## Sr2ZnReO6 [I4/m]
r2SCAN results
ΔE_f: -2.40 eV per atom

## Ba3CmSe7 [Imm2]
r2SCAN+rVV10 results
average volume per atom: 31.2 Å³/atom